C2H7N3O3 (Pna21) was studied in r²SCAN+rVV10, where its K/G equals 2.24, its speed of longitudinal sound waves equals 5.00 km s⁻¹, its transverse speed of sound equals 2.64 km s⁻¹, its average sound speed v<sub>avg</sub> equals 2.95 km s⁻¹, its θ<sub>D</sub> equals 440 K and its minimum lattice thermal conductivity κ<sub>min</sub> equals 1.4 W/m-K.

Within r2SCAN, Sc<sub>4</sub>AuAl<sub>3</sub> (#123) is found to have a N(E<sub>F</sub>) including spin-orbit coupling of 0.54 per eV per atom.

Within r2SCAN, RbSnPO<sub>4</sub> (#11) is found to have a phosphorus electric field gradient (V<sub>zz</sub>) of -2.92 ×10²¹ V/m² and an electric field gradient asymmetry η at the phosphorus nucleus of 0.17.

Within r2SCAN, Pd9ZnBi2 (P4/mmm) is found to have a Bi quadrupolar coupling magnitude of 34.2 MHz and a highest-frequency Bi NQR line of 5.70 MHz.

Sr2PdPt3Sn4 (P-4m2) was studied in r2SCAN, where its mean Bader atomic volume of strontium equals 19.3 Å3, its mean Bader atomic volume of palladium equals 22.7 Å3, its mean Bader atomic volume of platinum equals 27.9 Å3 and its mean Bader atomic volume of tin equals 21.7 Å3.

Within r2SCAN, Pd<sub>4</sub>Cu<sub>2</sub>Ga (#1) is found to have a per-atom electron population of the occupied Pd(4d) states of 9.4, a mean energy of the filled palladium 4d states measured from the Fermi level of -2.85 eV, a per-atom electron population of the occupied Cu(3d) states of 9.8, a mean energy of the filled copper 3d states measured from the Fermi level of -2.33 eV, a per-atom electron population of the occupied Ga(4s) states of 1.2 and a mean energy of the filled gallium 4s states measured from the Fermi level of -6.99 eV.

Cs3Rb4NaBr8 (R-3m) was studied in r²SCAN + spin-orbit coupling, where its SOC-induced valence-band spin splitting equals 0.00 meV, its valence-band spin-splitting coefficient α equals 0.00 eV Å, its energy separation of the spin-split conduction bands equals 0.00 meV and its conduction band spin splitting parameter α<sub>c</sub> equals 0.00 eV Å.

C<sub>22</sub>H<sub>18</sub>N<sub>4</sub>O<sub>4</sub> (#2) was studied in r²SCAN+rVV10, where its single-crystal elastic constant C45 equals 5.0 GPa, its single-crystal elastic constant C46 equals -1.5 GPa and its single-crystal elastic constant C56 equals -1.6 GPa.

Within r2SCAN, Sr<sub>2</sub>AgPtO<sub>6</sub> (#14) is found to have a formation enthalpy of -1.5 eV/atom.

AgMg<sub>3</sub>(CO<sub>3</sub>)<sub>4</sub> (#5) was studied in r2SCAN, where its formation energy relative to the convex hull equals 22 meV/atom, its cohesion energy equals 5.49 eV/atom and its mass per unit volume equals 3.46 g/cm^3.

Within HSE06, ordered SnTe<sub>0.2</sub>S<sub>0.8</sub> (#12) is found to have a computed fundamental gap including spin–orbit effects of 0.00 eV.

Within r2SCAN, BaAl<sub>2</sub>GeO<sub>6</sub> (#15) is found to have a barium electric field gradient (V<sub>zz</sub>) of 10.0 ×10²¹ V/m², an electric field gradient asymmetry η at the barium nucleus of 0.58, a Ba quadrupolar coupling magnitude of 57.1 MHz, a highest-frequency Ba NQR line of 30.1 MHz, an aluminum electric field gradient (V<sub>zz</sub>) of 1.89 ×10²¹ V/m² and an electric field gradient asymmetry η at the aluminum nucleus of 0.82.

CaZn(AsO4)(OH) (P212121) was studied in r2SCAN, where its effective electron mass in the a direction equals 0.40 m_e, its effective mass of electrons along the crystallographic c axis equals 0.45 m_e and its electron m* (∥ b) equals 0.45 m_e.

Within r2SCAN, Sr<sub>2</sub>Pd<sub>2</sub>Sn (#15) is found to have a mean Bader atomic volume of strontium of 20.1 Å3, a mean Bader atomic volume of palladium of 27.7 Å3 and a mean Bader atomic volume of tin of 32.1 Å3.

Mg(VO)<sub>2</sub>(PO<sub>4</sub>)<sub>2</sub> (#14) was studied in r²SCAN+U shifted to the HSE06 gap, where its E<sub>onset</sub> (direct absorption, α = 1/μm) equals 3.55 eV, its computed excess of the optical onset over the energy gap equals 0.12 eV, its E<sub>onset</sub> (direct absorption, α = 10/μm) equals 4.93 eV, its linear absorption coefficient (direct transitions, 589 nm) equals 0.00 per μm and its ideal solar conversion efficiency of a 0.5 micron thick PV cell without phonon-assisted absorption equals 0.9 %.

Li3CrU3S8 (R-3m) was studied in HSE06, where its computed bandgap energy equals 0.0 eV.

Y<sub>4</sub>Mg<sub>5</sub> (#139) was studied in r2SCAN, where its magnetic moment equals 0.1 μB/atom.

ordered Cs<sub>0.5</sub>Rb<sub>0.5</sub>Br<sub>0.5</sub>Cl<sub>0.5</sub> (#216) was studied in r²SCAN + spin-orbit coupling, where its spin-orbit split-off energy equals 0.27 eV, its SOC-induced valence-band spin splitting equals 0.00 meV and its energy separation of the spin-split conduction bands equals 0.00 meV.

Ti10AuSb5 (I422) was studied in r2SCAN, where its modulus of rigidity equals 67.2 GPa, its E-modulus equals 172 GPa, its Poisson ratio equals 0.28, its mass per unit volume equals 7.28 g/cm^3, its bulk modulus (K) equals 130 GPa and its elastic anisotropy index Aᵁ equals 0.27.

Sr<sub>2</sub>Ru<sub>2</sub>CP<sub>2</sub> (#12) was studied in r2SCAN, where its per-atom electron population of the occupied Ru(4d) states equals 7.4, its mean energy of the filled ruthenium 4d states measured from the Fermi level equals -3.56 eV, its per-atom electron population of the occupied C(2p) states equals 3.2, its mean energy of the filled carbon 2p states measured from the Fermi level equals -4.24 eV, its per-atom electron population of the occupied P(3p) states equals 3.9 and its mean energy of the filled phosphorus 3p states measured from the Fermi level equals -4.03 eV.

Hf2Ni3Al (P63/mmc) was studied in r2SCAN, where its reflectance at 450 nm equals 60 %, its reflectance at 550 nm equals 58 %, its reflectance at 633 nm equals 56 % and its reflectance at 650 nm equals 55 %.

Within r²SCAN+rVV10, Ca<sub>2</sub>MgSn<sub>3</sub>Te<sub>6</sub> (#12) is found to have a density of states effective mass for electrons of 1.2 m_e, an effective conduction band density of states (300 K) of 3.3e+19 cm⁻³, an energy offset of the second conduction band from the first of 0.80 eV, a valence-band hole effective mass of 0.29 m_e, a density-of-states mass m<sub>d</sub>* for holes of 0.27 m_e and a valence-band effective DOS at 300 K of 3.6e+18 cm⁻³.

CaBiF<sub>5</sub> (#15) was studied in r2SCAN, where its volume equals 19 Å^3/atom.

Within r2SCAN, ZrTiFe2 (P4/mmm) is found to have a bulk resistivity times mean free path along the axis where the product is largest of 8.87 ×10⁻¹⁶ Ω m² and a current spin polarisation P of 24 %.

Within r²SCAN+U, CaLaCr2O6 (Pmn21) is found to have a K/G of 2.07, a speed of longitudinal sound waves of 7.47 km s⁻¹, a transverse speed of sound of 4.05 km s⁻¹, an average sound speed v<sub>avg</sub> of 4.52 km s⁻¹, a θ<sub>D</sub> of 602 K and a minimum lattice thermal conductivity κ<sub>min</sub> of 1.7 W/m-K.

Within r²SCAN+U, cubic quadruple perovskite PbMn<sub>7</sub>O<sub>12</sub> is found to have an average QTAIM charge of Pb of 1.44 e, an average QTAIM charge of Mn of 1.84 e and an average QTAIM charge of O of -1.20 e.

C<sub>22</sub>H<sub>12</sub>S<sub>2</sub> (#1) was studied in r²SCAN+rVV10 shifted to the HSE06 gap, where its n<sub>b</sub>(589 nm) equals 1.92, its RI at 589 nm (vibration direction 15° from a) equals 2.14 and its refractive index at 589 nm at 18° to the c axis equals 3.05.

Within r2SCAN, Na5Li3Br8 (R-3m) is found to have a VB1–VB2 splitting of 0.00 eV.

Within HSE06, Ca<sub>7</sub>ZrN<sub>6</sub> (#72) is found to have a computed smallest direct band-gap energy E<sub>g</sub>,dir of 2.23 eV and a computed fundamental gap including spin–orbit effects of 2.07 eV.

Sc<sub>2</sub>Pd<sub>2</sub>Au (#15) was studied in r2SCAN, where its bulk resistivity times mean free path along the axis where the product is largest equals 30.3 ×10⁻¹⁶ Ω m².

NaAt·2H2O (P-1) was studied in r²SCAN+rVV10, where its closest O–H contact distance equals 0.97 Å, its closest Na–O contact distance equals 2.34 Å and its closest H–At contact distance equals 2.66 Å.

Within r2SCAN, Cu<sub>2</sub>GaSe<sub>3</sub> (#44) is found to have a mean energy of the filled selenium 4p states measured from the Fermi level of -3.37 eV.